First-principles data

formula & space group & case & method & remark & result \\
\hline
corundum (Al2O3) & - & Cu_i, charge +2, spin 1/2, about Ci symmetry, nucleus: Al with 6 O at 1.82 to 2.08 Å, 2.84 Å from the atom with the most spin, mean of 2 alike & HSE06 & - & ²⁷Al nuclear quadrupole coupling constant (NQCC) -2.81 MHz; EFG asymmetry parameter η 0.44; atomic spin population (Voronoi partitioning) 0.000 electrons \\
otherwise H-covered Si(001) with a (2×1) reconstruction & - & reaction SnCl4(g) → SnCl3* + Cl* (dissociative adsorption; SnCl3 goes to the Ge atom and Cl to the Si atom) at the two atoms of one dimer (bare Si and bare Ge), 2.36 nm² supercell & r2SCAN+rVV10 & - & bond distance of the new Sn-Ge bond in the product state 2.61 angstrom; bond distance of the new Cl-Si bond in the product state 2.07 angstrom \\
3C-SiC & F-43m & H_i, lowest formation energy configuration for each q & DD-r2SCAN & not checked against measurements & relaxation volume (charge state -1, electron reservoir at the VBM) 2.5 Å^3; relaxation volume in charge state -1 with the Fermi level at the conduction band minimum 2.8 Å^3; linear strain dependence of the formation energy under in-plane biaxial tension on (001), defect charge -1, Fermi level pinned at the valence band edge -49 meV/%; formation energy change per unit tensile strain under [110] uniaxial stress, q = -1, E_F at the valence band maximum -26 meV/% \\
single ruthenium adatom at the Al-substituted A step (square microfacet) of Ru(0001), Al in every third edge site & - & - & transition-state theory on r2SCAN+rVV10 with PBEsol's prefactor & this method missed its lab check on barriers; the slab's magnetism may be an artefact; the added element's arrangement is assumed; the prefactor is assumed, and may be tenfold off & per-path rate constant for interlayer exchange down the step at 25 °C 210000 s⁻¹; per-path rate constant for interlayer exchange down the step at 100 °C 5.9e+06 s⁻¹; per-path rate constant for interlayer exchange down the step at 250 °C 2.6e+08 s⁻¹; per-path rate constant for interlayer exchange down the step at 400 °C 2.1e+09 s⁻¹ \\
Hf0.5Zr0.5O2 in the polar orthorhombic Pca2_1 structure doped with Si at 6.25% of cation sites and containing uncompensated O vacancies at 3.12% of O sites & - & no applied stress, one quasirandom Hf15Zr15Si2O62 supercell, single-domain homogeneous reversal by way of the T phase (P4_2/nmc) & r2SCAN+rVV10 & not checked against measurements; the polar phase is strongly distorted & polarization switching barrier 55.7 meV per formula unit; energy difference between the reversed and initial states at fixed dopant positions 54.3 meV per formula unit; c-axis spontaneous polarization, half the polarization change on switching 39.5 μC cm⁻² \\
Hf(NMe2)4 adsorbed on GaN(0001), with OH on three in four of the top Ga atoms and H2O on the rest & - & adsorbed without dissociation, 0.95/nm² & r2SCAN+rVV10 & not checked against measurements; the slab has an unscreened polarization field; the surface is metastable, as it has a lower form; at best metastable, as a reacted form is lower in r2SCAN+rVV10 & binding energy to the surface (negative if bound) -0.82 eV \\
surface reaction AlH3(N(CH3)3)(ads) → AlH3(ads) + N(CH3)3(ads) on Rh(111) & - & - & harmonic transition-state theory on optB88-vdW//rev-vdW-DF2 & the same calculation in rev-vdW-DF2 missed its lab check on barriers; it probably has a faster way to split & log10(k_f/s⁻¹) at 200 °C -1.2; log10(k_f/s⁻¹) at 300 °C 1.3; log10(k_f/s⁻¹) at 400 °C 3.1; lg(k_rev/s⁻¹) at 300 °C, site-normalised, unit coverages 3.4; log10 of the probability of reaction per surface impingement from the gas at 300 °C 0.0 \\
clean (10-10) surface of AlN & - & reaction Sc (adatom) + Al (top layer) → Sc (top layer) + Al (adatom) (incorporation of an adatom), 1.23 nm² supercell & r2SCAN+rVV10 & not checked against measurements & incorporation energy (negative if favourable) -0.46 eV \\
gas-phase negative ion formation via e⁻ + GeCl2Br2 → GeClBr2⁻ + Cl & - & - & CCSD(T)//ωB97X-D3(BJ) & not checked against measurements & thermochemical reaction threshold ΔE(0 K) -0.13 eV \\
magnesium-doped ZrO2 in the polar Pca2_1 phase, Mg on 3.12% of cation sites with compensating V_O on 1.56% of O sites & - & (111) film, -2% biaxial strain, one Zr31MgO63 SQS & r2SCAN+rVV10 & - & density 6.038 g/cm3; effective phonon frequency of the polar modes 313 1/cm \\
Y–Ge co-doped polar o-phase HfO2 (Pca2_1) with Y on 12.5% and Ge on 6.25% of cation sites, compensated by vacancies on 3.12% of O sites & - & stress-free boundary conditions, one quasirandom Hf26Y4Ge2O62 simulation cell, whole-cell polarization switching that swaps polar and spacer layers & r2SCAN+rVV10 & - & average displacement of the anions with respect to the cations 0.456 angstrom; average dynamical charge per anion along the switching path -1.96 e \\
a free-standing (101) film of 8 cation layers cut from polar orthorhombic (Pca21) ZrO2 & - & polar axis c, with 1 × (O²⁻ added on the positive face and O²⁻ taken off on the negative face) per 37 Å² cell & r2SCAN+rVV10 & not checked against measurements & avg. cation Bader charge, cation layer no. 7 from positive polar face 2.66 e; avg. cation Bader charge, cation layer no. 8 from positive polar face 2.59 e \\
clean p(2×2)-reconstructed Si(100) surface with buckled dimers & - & etch step (*Si)2(*SiCl)SiCl → (*Si)2SiCl2 + *Si (Cl moving from its neighbour; once the site has reacted with 1 Cl2), 1.18 nm² supercell & rev-vdW-DF2//r2SCAN+rVV10 & r2SCAN+rVV10 missed its lab check on barriers & E_a 1.63 eV \\
boundary self-diffusion in fcc Ag along the Σ5 (210)[001] STGB & - & - & r2SCAN & this method missed its lab check; may depend on the cell's width & [1-20] diffusion activation energy, migration plus any defect formation 0.60 eV; activation energy difference relative to bulk diffusion, along the easiest direction -0.91 eV \\
an antiparallel bilayer of PtSe2 on ZrS2 sliding from AbC AcB to AbC BaC stacking & - & sites lettered from the bottom, anions in capitals, strained to a common lattice & r2SCAN+rVV10 & not checked against measurements & lattice constant 3.682 angstrom; ε_biax(ZrS2 layer) 0.15 %; ε_biax(PtSe2 layer) -0.14 %; change in electrostatic potential difference across the slab (vacuum above minus vacuum below) -94.0 mV; magnitude of ΔP_2D/2 on switching (out-of-plane dipole per unit area) 0.416 pC/m; interlayer binding energy (in AbC AcB stacking) 17.85 meV/Å² \\
dissociation of adsorbed Al(CH3CH(CH2)CH3)Cl into adsorbed AlCl and CH3CH(CH2)CH3 on Al-terminated Al3Ti(110) & - & - & r2SCAN+rVV10//rev-vdW-DF2 & this method puts whole depositions too far uphill & reaction energy with each species adsorbed separately 0.53 eV \\
Y-doped tetragonal (P42/nmc) Hf0.5Zr0.5O2 with Y on 6.25% of cation sites and compensating vacancies on 1.56% of O sites & - & in-plane lattice fixed to the polar phase's (001) plane at +2% biaxial strain, most stable orientation of this phase, one Hf15Zr15Y2O63 special quasirandom structure & r2SCAN+rVV10 & not checked against measurements; the tetragonal cell is distorted, and is tetragonal only on average & tr(ε_∞)/3 4.59 \\
BHCl2 adsorbed on Mo(321) & - & - & RPBE//rev-vdW-DF2 & the same calculation in rev-vdW-DF2 missed its lab check on binding energies; some starts fell apart, so it may be short-lived & harmonic free energy of adsorption at 10 Pa and 200 °C -0.13 eV; harmonic free energy of adsorption at 10 Pa and 300 °C 0.13 eV; harmonic free energy of adsorption at 10 Pa and 400 °C 0.39 eV \\
aqueous-phase [AuCl2(OH)(H2O)] & - & singlet square-planar complex & ωB97M-V/SMD//B3LYP-D4 with 12 explicit outer waters & - & intrinsic atomic orbital charge summed over the explicit outer waters 0.14 e \\
methylated amorphous SiO2 (a model of SiOCH), with 2.8 Si-CH3 and 1.4 OH per nm² & - & HfCl4 adsorbed, 1.45 nm² cell & transition-state theory on HSE06-D3(BJ)//r2SCAN+rVV10 & not checked against measurements; one patch of a glass that a learned potential made; the slab may have a lower form & activation energy for molecular desorption from the Arrhenius equation at 250 °C 0.98 eV; base-10 logarithm of the rate constant for desorption of the intact molecule in s⁻¹ at 150 °C 5.1; base-10 logarithm of the rate constant for desorption of the intact molecule in s⁻¹ at 250 °C 7.3; base-10 logarithm of the rate constant for desorption of the intact molecule in s⁻¹ at 350 °C 8.8; base-10 logarithm of the rate constant for desorption of the intact molecule in s⁻¹ at 450 °C 9.9 \\
NO adsorbed on Si-terminated IrSi(011) (axes b < a < c) & - & - & optB88-vdW//rev-vdW-DF2 & the same calculation in rev-vdW-DF2 missed its lab check on binding energies & harmonic free energy of adsorption at 10 Pa and 200 °C -0.34 eV; harmonic free energy of adsorption at 10 Pa and 300 °C -0.09 eV; harmonic free energy of adsorption at 10 Pa and 400 °C 0.17 eV \\
InGaZnO4 in the amorphous phase & - & O atom (bonded to 2 In, 1 Ga and 1 Zn; 3.47 Å from the defect) at interstitial H (charge -1; as a hydroxyl; nearest metals Zn at 2.2 Å, Zn at 2.3 Å, Ga at 2.4 Å, In at 2.7 Å and In at 3.0 Å) & LAK on r2SCAN geometries & such values missed their lab check; a learned potential made the glass; it may ionize in a larger cell; metals trap two of the electrons, and in HSE06 such forms are almost never as stable as charge +1; includes a lasting rearrangement of the glass & C_Q(¹⁷O) -3.42 MHz \\
cubic Ru-Al compound RuAl & Pm-3m & step along [011] on the Al-terminated (100) surface, unreconstructed, one layer high, from the vicinal (2 -1 1) surface with terraces 4.2 Å wide, second lowest-energy edge termination in PBEsol at midway chemical potentials, whose least coordinated atom is Al with 4 neighbours, with 1 more Al atom per period than the crystal and its terraces would have & LDA on rescaled PBEsol geometries & such dipoles came out smaller than the few measured ones & step dipole moment per repeat unit (positive when it reduces the work function) -0.493 D \\
barium-doped ZrO2 in the polar Pca2_1 phase, Ba on 3.12% of cation sites with compensating V_O on 1.56% of O sites & - & (001) epitaxial film, biaxial strain of +2%, alloy modelled by one Zr31BaO63 SQS, spatially uniform switching by oxygen transit through the metal planes, via Pbcm & HSE06 on r2SCAN+rVV10 geometries & - & calculated energy gap (at the transition state) 4.5 eV \\
chlorine-terminated Ge(111) surface & - & reaction SiH4(g) + Cl* → SiH3* + HCl(g) (exchange with a surface group; the two bonds swap partners) at a surface Ge atom, 1.25 nm² supercell & r2SCAN+rVV10 & - & transition-state interatomic distance of the Si–Ge bond made in the reaction 2.86 angstrom; transition-state interatomic distance of the H–Cl bond made in the reaction 1.85 angstrom; TS bond length of the Si–H bond that is cleaved 1.67 angstrom; TS bond length of the Ge–Cl bond that is cleaved 3.24 angstrom; lower bound on the imaginary mode frequency at the first-order saddle point 471 1/cm \\
amorphous Si3N4 with 4.3 NH2 and 4.3 NH per nm² & - & F atom (bonded to W, and to Si of the surface) of intact adsorbed WF6, coverage 0.86 per nm² & r2SCAN ΔSCF on r2SCAN+rVV10 geometries & its lab check passed, but had no case like this; one small patch, and a learned potential made the glass; the surface is metastable, as it has a lower form; partly dissociated, with a bond stretched by over 18% & F 1s BE (vs. E_vac of the adsorbate-free surface, one-point calibration to experiment) 689.26 eV \\
hexagonal ZnO (P63mc) with Nb substituting for 2.78% of the Zn atoms (1.2×10²¹ cm⁻³) & - & periodic array of neutral dopants, at the undoped r2SCAN lattice, site symmetry m, no spin-orbit coupling & r2SCAN & not checked against measurements; another form is close in energy, and other methods may prefer it; dopant states pin the Fermi level, so the carrier count is an estimate & conduction-band spectral weight after unfolding, at the energy one electron per impurity atom would reach 74 %; Nb contribution to the conduction band at the energy reached by filling it with one electron per dopant 17 %; projected weight of the undoped conduction band on the atom to be replaced, at the level one electron per dopant would reach 1.2 % \\
a-InGaO (In:Ga = 1:5) & - & Ga atom (bonded to 5 O; 3.97 Å from the defect) at interstitial H (charge -1; as H on metal; nearest metals Ga at 1.7 Å, Ga at 1.8 Å, Ga at 2.3 Å, Ga at 2.8 Å and In at 3.3 Å) & LAK on r2SCAN geometries & such values missed their lab check; a learned potential made the glass; usually not the lowest form at this charge & C_Q(⁷¹Ga) -15.6 MHz \\
substitutional Fe on an Ga site near the amorphous Al2O3/amorphous InGaZnO4 interface & - & in the amorphous InGaZnO4, 2.3 Å away from interface 1 & HSE06 & one site in one model; shallow levels aren't counted & energetically favored charge state with the Fermi level at the top of the valence band of amorphous InGaZnO4 2 e; charge state of lowest formation energy at the conduction band minimum of amorphous InGaZnO4 0.00 e \\
a-InZnO (In:Zn = 1:2) & - & Zn atom (bonded to 4 O; 2.44 Å from the defect) at interstitial H (charge +1; as a hydroxyl; nearest metals Zn at 2.4 Å, Zn at 2.6 Å, Zn at 2.6 Å, In at 2.7 Å and In at 2.8 Å) & r2SCAN & not checked against measurements; a learned potential made the glass; without the cell's charged background, about 0.2 eV higher per unit of positive charge; with the core hole its sign may differ & initial-state ΔBE(Zn 1s) vs. the Zn mean in the defect-free film 0.71 eV; initial-state zinc 1s core-electron binding energy minus that of the same atom without the defect 0.08 eV \\
AlClF2* → AlF2* + Cl* on Al/Co-terminated CoAl(110) & - & - & optB88-vdW//rev-vdW-DF2 & the same calculation in rev-vdW-DF2 missed its lab check & transition-state energy relative to the adsorbed reactant 0.11 eV; apparent activation energy relative to the gas-phase reactant -1.91 eV \\
m-HfO2 & - & Ni_Hf, lowest formation energy configuration for each q & r2SCAN & the spin is unsure; the supercell may bias an open shell's anisotropy; not checked against measurements & lowest principal value of the force dipole tensor at defect charge q = 0 (positive when it dilates the crystal) -10.5 eV; intermediate principal elastic dipole component, charge 0 (sign convention: positive = expansive) -2.4 eV; maximum eigenvalue of the elastic dipole tensor P_ij for q = 0 (positive = expansive) 2.6 eV \\